First-principles data

Crystal & Symmetry & System & Functional & Remark & Result \\
\hline
a-InGaZnO$_{4}$ at a low density of 5.24 g/cm³ & - & O atom (bonded to 2 In and 1 Ga; 2.67 Å from the defect) at an O vacancy (charge +2; the missing O was bonded to 1 Ga and 3 Zn; nearest metals Zn at 1.8 Å, Ga at 2.0 Å, Zn at 2.8 Å, Zn at 2.8 Å and In at 3.5 Å) & LAK on r²SCAN geometries & such values missed their lab check; a learned potential made the glass; includes a lasting rearrangement of the glass & ¹⁷O quadrupolar coupling constant C_Q 5.00 MHz \\
electron-induced loss of a singly charged iodine cation from gas-phase SiBrI leaving neutral SiBr and 2 free electrons & - & - & B2GP-PLYP-D3(BJ)//ωB97X-D3(BJ) & not checked against measurements & 0 K thermochemical limit for the reaction 13.16 eV \\
free-standing (110) film of 10 cation layers cut from zinc blende (F-43m) AlN & - & indexed on a 4.4 × 4.4 × 4.4 Å cell, 2×2 cell, with 5 H2O taken up on each face per 54 Å² cell & PBEsol on r²SCAN+rVV10 geometries & the same calculation in r2SCAN+rVV10 missed its lab check & γ$_{surf}$ (mean of both faces, relative to the crystal and free H2O at 0 K) -1.5 J/m^2; average adsorption energy E$_{ads}$ per H$_{2}$O molecule, referenced to the clean slab (negative if favourable) -2.634 eV \\
amorphous InGaZnO_x (In/Ga/Zn molar ratio 10/1/1) & - & 60 In atoms, defect-free, quenched sample 3 & HSE06 on r²SCAN geometries & such values missed their lab check, which had only other elements; a learned potential made the glass & mean absolute C_Q(¹¹⁵In) (all sites) 208 MHz; average magnitude of C_Q(¹¹⁵In) for the 4 In atoms bonded to 4 O 232 MHz; average magnitude of C_Q(¹¹⁵In) for the 22 In atoms bonded to 5 O 228 MHz; average magnitude of C_Q(¹¹⁵In) for the 31 In atoms bonded to 6 O 192 MHz; average magnitude of C_Q(¹¹⁵In) for the 3 In atoms bonded to 7 O 196 MHz \\
amorphous Al$_{2}$O$_{3}$ surface at a coverage of 7.2 F atoms per nm² & - & surface Al atom (bonded to F and 3 O, and to C of the adsorbate; 1.4 Å below the adsorbate-free surface's top heavy atom) beside intact adsorbed AlMe3, coverage 0.90 per nm² & r²SCAN ΔSCF on r²SCAN+rVV10 geometries & its lab check passed, but had no case like this; one small patch, and a learned potential made the glass; the surface is metastable, as it has a lower form; partly dissociated, with a bond stretched by over 18%; its calibration, in a metal, may not carry over; at best metastable, as a reacted form is lower; a bond of the surface opens & Al 2p3/2 XPS peak position on a binding-energy scale zeroed at the adsorbate-free surface's vacuum level and calibrated with one measured line 81.12 eV \\
second intermediate in the aqueous cleavage of the Si-Si bond of SiH(SiH3)F-SiH3 (a cluster model of silicon) by OH⁻ & - & 3 further explicit waters, etchant at 1 mol/L, associative path; at this point: with the bond broken and a new group on the center & ωB97M-V/SMD//B3LYP-D4 & - & IAO charge on the central Si atom 1.26 e; IAO atomic charge on the departing Si atom -0.20 e; Wiberg bond order (WBO) of the new silicon–oxygen bond 0.82 \\
gas-phase reaction SiMe3(tBu) → SiMe3 + tBu & - & - & PBE0-D3(BJ) & - & bond dissociation enthalpy at 298 K 320.5 kJ mol⁻¹; entropy change of the reaction at 298 K and 1 bar 206 J/(mol K) \\
clean NiAl(110) surface & - & O atom (bonded to C and Si) of intact adsorbed Si(OEt)4, coverage 1.08 per nm² & r²SCAN+rVV10 & partly dissociated, with a bond stretched by over 18% & d_O-C 1.43 angstrom; d_O-Si 1.66 angstrom; height above the topmost non-hydrogen atom of the adsorbate-free surface 3.4 angstrom \\
m-HfO$_{2}$ & - & Mo$_{i}$, net spin 1 μB at charge +3 and 2 μB at charge +2, in a metastable form at charge +3 & DD-r²SCAN & - & generalised configuration coordinate offset ΔQ between the +3 and +2 charge states 1.97 amu^½ Å; largest atomic displacement between the +3 and +2 charge states 0.10 angstrom \\
bulk P4mm KNbO$_{3}$ & - & stress-free & HSE06 on r²SCAN+rVV10 geometries & not checked against measurements & calculated energy gap 2.9 eV \\
reaction Ru(Me-amd)2* → Ru(Me-amd)* + Me-amd* on Ru(10-15) & - & Me-amd: N,N'-dimethylacetamidinate & harmonic transition-state theory on optB88-vdW//rev-vdW-DF2 & the same calculation in rev-vdW-DF2 missed its lab check on barriers; the barrier may be too low, as DFT didn't follow the whole path; the barrier may be far too high, as the path may not begin at the reactant's lowest pose & log10(k$_{1}$/s⁻¹), forward step, T = 200 °C 11.1; log10(k$_{1}$/s⁻¹), forward step, T = 300 °C 11.4; log10(k$_{1}$/s⁻¹), forward step, T = 400 °C 11.7; base-10 logarithm of the per-site reverse rate constant in s⁻¹ at 300 °C and unit coverages 6.5 \\
gas-phase dissociative electron attachment e⁻ + tBu-dad → (CH3)3CNCHCHNC(CH2)(CH3)2 + H⁻ & - & parent molecule: 1,4-di-tert-butyl-1,4-diazabutadiene & r²SCAN-D4//ωB97X-D3(BJ) & not checked against measurements & 0 K thermochemical limit for the reaction 3.43 eV \\
rutile cell of 8 TiO$_{2}$ formula units with 2 Ti replaced with Al and 1 O atom removed & - & lowest arrangement found, (101) film clamped to the lattice of SnO2, space group P1, the ideal rutile cell's axes & r²SCAN+rVV10 & not checked against measurements & lattice parameter a 4.721 angstrom; lattice parameter b 4.748 angstrom; c-axis length 2.919 angstrom; cell volume divided by the number of formula units 32.62 Å^3; largest departure of a unit-cell angle from 90° 3.7 ° \\
cubic VC & Fm$\bar{3}$m & one H atom captured by the V monovacancy & PBEsol on rescaled r²SCAN geometries & not checked against measurements; run without spin, though r2SCAN would give the crystal moments; the lone vacancy reconstructs, with host C displaced off the lattice sites & base-10 logarithm of the number of vacancies per host atom needed to bind half of the hydrogen atoms at 100 °C -29.0; base-10 logarithm of the number of vacancies per host atom needed to bind half of the hydrogen atoms at 400 °C -16.0; base-10 logarithm of the number of vacancies per host atom needed to bind half of the hydrogen atoms at 800 °C -10.0 \\
amorphous InGaZnO_x (In/Ga/Zn molar ratio 1/1/2) & - & O atom (neighbours Zn at 1.99 Å (which has 4 O), Zn at 2.06 Å (4 O), In at 2.10 Å (5 O), In at 2.12 Å (4 O); 2.98 Å from the defect) at an O vacancy holding one H (charge 0; as H on metal; the missing O was bonded to 1 In and 3 Zn; nearest metals Zn at 1.7 Å, In at 1.9 Å, Zn at 2.1 Å, Zn at 2.6 Å and Zn at 3.5 Å) & LAK on r²SCAN geometries & not checked against measurements; a learned potential made the glass; it may ionize in a larger cell; this form is never the stable one in HSE06 & ¹⁷O a$_{iso}$ -51.9 MHz; ¹⁷O HFC tensor principal value of least magnitude -43.4 MHz; intermediate-magnitude principal component of the oxygen-17 hyperfine interaction -43.8 MHz; largest-magnitude ¹⁷O A-tensor principal component -68.4 MHz \\
dissociative electron ionisation of an isolated CHF$_{2}$CHF$_{2}$ molecule into CHF$_{2}$CF$_{2}$⁺, atomic hydrogen and 2 outgoing electrons & - & parent molecule: 1,1,2,2-tetrafluoroethane & CCSD(T)//ωB97X-D3(BJ) & - & 0 K thermochemical limit for the reaction 13.32 eV \\
Me-amd adsorbed on Al/Rh-terminated RhAl(110) & - & Me-amd: N,N'-dimethylacetamidinate & r²SCAN+rVV10//rev-vdW-DF2 & the same calculation in rev-vdW-DF2 missed its lab check & reaction energy to form it from the gases CH$_{4}$, NH$_{3}$ and H$_{2}$ 3.62 eV \\
HfCp(NMe2)3 adsorbed on Si(100)-(2×1), with one F on each dimer atom & - & coverage 0.85 per nm², reacted: split into HfC9H17N2F (with F from the surface, unbound) and C2H6N (on Si), 1 Hf-N bond opened & r²SCAN+rVV10 & not checked against measurements; other products may be lower & energy change on reactive adsorption of the gas-phase molecule (negative if exothermic) -1.81 eV \\
a shorted capacitor of tetragonal (P4mm) BaTiO3 (001) between Fe(001) electrodes & - & 17 cation planes thick, ending in BaO, bcc Fe strained to fit the film, abrupt single-domain model, planes counted from the interface that the polarization points away from & r²SCAN+rVV10 & not checked against measurements & polar cation–anion off-centring along the film normal in cation layer 1 0.30 angstrom; polar cation–anion off-centring along the film normal in cation layer 2 0.11 angstrom; polar cation–anion off-centring along the film normal in cation layer 3 0.14 angstrom; polar cation–anion off-centring along the film normal in cation layer 4 0.13 angstrom; polar cation–anion off-centring along the film normal in cation layer 5 0.11 angstrom; polar cation–anion off-centring along the film normal in cation layer 6 0.13 angstrom \\
cubic NiGa & Pm$\bar{3}$m & antiphase domain boundary on (110), with a shift of 1/2[1-11], after sliding sideways from the ideal structure & RPBE on r²SCAN geometries & the same calculation in r2SCAN missed its lab check & fault energy per unit area 124 mJ/m² \\
CoCp2 adsorbed on amorphous SiO2 with 4.1 OH per nm² & - & coverage 0.69 per nm², intact & r²SCAN+rVV10 & one small patch, and a learned potential made the glass; the surface is metastable, as it has a lower form & Bader net charge on the adsorbed molecule or its fragments 0.07 e; vacuum-level change caused by the adsorbate -0.11 eV; modulus of the adsorbate's Hirshfeld-projected spin magnetic moment 0.98 μ_B \\
CaSi with an amorphous structure & - & melt-quenched, atoms at rest & PBEsol + Kubo-Greenwood & the same calculation in r2SCAN missed its lab check on glasses; the true value may be far higher, owing to localization; it may even be an insulator; a learned potential made the glass & residual resistivity 908 uOhm cm \\
zinc-blende InP & F$\bar{4}$3m & V$_{In}$, net spin 1 μB at charge -2 and 0 μB at charge -3 & hybrid DFT (HSE06) & - & generalised configuration coordinate offset ΔQ between the -2 and -3 charge states 4.65 amu^½ Å; largest atomic displacement between the -2 and -3 charge states 0.42 angstrom \\
reaction of aqueous HF with Si(SiH$_{3}$)(OH)$_{2}$-H (a cluster model of silicon) that breaks the Si-H bond & - & 3 further explicit waters, etchant at 1 mol/L, associative path & ωB97M-V/SMD//B3LYP-D4 & this method missed its lab check & gas-phase electronic energy term in the Gibbs free energy barrier ΔG‡ at 25 °C -13.2 kJ mol⁻¹; solvation contribution to the Gibbs free energy of activation (implicit solvent, 25 °C) 21.7 kJ mol⁻¹; ZPE part of the Gibbs barrier (25 °C) 4.4 kJ mol⁻¹; thermal enthalpy term ΔH‡_therm of the Gibbs energy of activation at 25 °C -2.3 kJ mol⁻¹; entropic barrier −TΔS‡ at 25 °C 53.8 kJ mol⁻¹ \\
gas-phase CF$_{3}$⁺ formation via e⁻ + ZnH(CF$_{3}$) → ZnH + CF$_{3}$⁺ + 2e⁻ & - & - & r²SCAN-D4//ωB97X-D3(BJ) & not checked against measurements & 0 K thermochemical limit for the reaction 12.03 eV \\
gas-phase reaction SiCl2(NH3) → SiCl2 + NH3 & - & - & PBE0-D3(BJ) & not checked against measurements & bond dissociation enthalpy at 298 K 94.8 kJ mol⁻¹; entropy change of the reaction at 298 K and 1 bar 139 J/(mol K) \\
wurtzite CoO(0001) with 5.7 bridging OH per nm² (a model of cobalt's native oxide) & - & reaction [C6H5N]H* + Hf(NMe2)4 → [C6H5N]Hf(NMe2)3* + HNMe2 (Hf(NMe2)4 = tetrakis(dimethylamido)hafnium) at a full inhibitor layer of aniline (bound by aniline + OH* → C6H6N* + H2O; 3.6 per nm²), 1.40 nm² cell, gas at 10 Pa & transition-state theory on rev-vdW-DF2//r²SCAN+rVV10 & not checked against measurements; this method nearly closes the oxide's gap; with estimated vibrations & log10 of the net rate per site in s⁻¹ at 150 °C, ignoring competing reactions -29.8; log10 of the net rate per site in s⁻¹ at 250 °C, ignoring competing reactions -25.5; log10 of the net rate per site in s⁻¹ at 350 °C, ignoring competing reactions -22.6 \\
the reaction Rh(CH3)(CO)2* → Rh(CO)2* + CH3* on Rh(111) & - & - & harmonic transition-state theory on RPBE//rev-vdW-DF2 & - & log10(k$_{1}$/s⁻¹), forward step, T = 200 °C 8.1; log10(k$_{1}$/s⁻¹), forward step, T = 300 °C 8.9; log10(k$_{1}$/s⁻¹), forward step, T = 400 °C 9.4; base-10 logarithm of the per-site reverse rate constant in s⁻¹ at 300 °C and unit coverages 9.9 \\
gaseous Co(allyl)⁺ & - & doublet, cation of: (allyl)cobalt & PBE0-D3(BJ)//ωB97X-D3(BJ) & - & electronic energy of the quartet relative to the doublet 0.23 eV \\
monoclinic ZrO$_{2}$ & P2$_{1}$/c & Re$_{Zr}$, net spin 3 μB at charge 0 and 2 μB at charge -1 & hybrid DFT (HSE06) & such values missed their lab check & Franck–Condon shift d$_{FC}$ in charge state 0, from the geometry of charge state -1 0.81 eV; Huang–Rhys factor S for relaxation in charge state 0 from the geometry of charge state -1 14; effective phonon energy at charge 0, 0/-1 configuration coordinate 52 meV; Franck–Condon shift d$_{FC}$ in charge state -1, from the geometry of charge state 0 0.73 eV; Huang–Rhys factor S for relaxation in charge state -1 from the geometry of charge state 0 13; effective phonon energy at charge -1, 0/-1 configuration coordinate 48 meV \\
B3 AlSb & - & O$_{Sb}$ & hybrid DFT (HSE06) & a further charge may be stable; this method missed its lab check & most positive stable charge state 1 e; lowest stable charge state -1 e \\
tetragonal-phase (P4mm) PbTiO$_{3}$(001) with IrO$_{2}$-terminated SrIrO$_{3}$(001) top and bottom contacts shorted together & - & 17 cation planes thick, ending in PbO, cubic perovskite SrIrO3 strained to fit the film, abrupt single-domain model, planes counted from the interface that the polarization points away from & r²SCAN+rVV10 & not checked against measurements & plane-resolved DOS at E = E$_{F}$ in cation plane no. 7 1.1e-06 per eV per cation; plane-resolved DOS at E = E$_{F}$ in cation plane no. 8 5.8e-07 per eV per cation; plane-resolved DOS at E = E$_{F}$ in cation plane no. 9 9.8e-08 per eV per cation; plane-resolved DOS at E = E$_{F}$ in cation plane no. 10 1.6e-06 per eV per cation; plane-resolved DOS at E = E$_{F}$ in cation plane no. 11 1.5e-06 per eV per cation; plane-resolved DOS at E = E$_{F}$ in cation plane no. 12 5.5e-05 per eV per cation \\